DFT results

Formula & Space group & System & Theory & Result \\
\hline
Si₂GeO₆ & C222, no. 21 & - & DFT-r2SCAN & unit-cell parameter a 5.120 angstrom; lattice parameter b 9.024 angstrom; c-axis lattice parameter 5.658 angstrom; crystal density 2.856 g/cc; average nearest-neighbor distance 1.623 angstrom; shortest Si–neighbor distance in the first coordination shell 1.607 angstrom \\
In4PAs2Sb & Pm & - & DFT-PBE & unit-cell parameter a 6.233 angstrom; lattice parameter b 4.412 angstrom; c-axis lattice parameter 8.846 angstrom; crystal density 5.200 g/cc; average nearest-neighbor distance 2.662 angstrom; lattice angle β of the conventional cell 90.03 ° \\
Ga5AlN6 & P3m1 & +0.8% biaxial strain in the (0001) plane & DFT-PBEsol & unit-cell parameter a 3.195 angstrom; c-axis lattice parameter 15.40 angstrom; crystal density 5.605 g/cc; average nearest-neighbor distance 1.939 angstrom; shortest N–neighbor distance in the first coordination shell 1.898 angstrom; first-shell N bond distance (max.) 1.960 angstrom \\
PdNiGe2 & Pmn21 & +2.4% biaxial strain in the (001) plane & DFT-PBE & unit-cell parameter a 3.639 angstrom; lattice parameter b 5.764 angstrom; c-axis lattice parameter 5.929 angstrom; crystal density 8.288 g/cc; average nearest-neighbor distance 2.450 angstrom; shortest Pd–neighbor distance in the first coordination shell 2.446 angstrom \\